Computed values

At the r2SCAN+rVV10 level, monoclinic YErK₂Te₄ (#10) shows a me*[010] of 0.44 m0, an electron effective mass at 4° from the a axis of 0.45 m0 and an electron effective mass along a direction 4° from the reciprocal axis c* of 0.77 m0.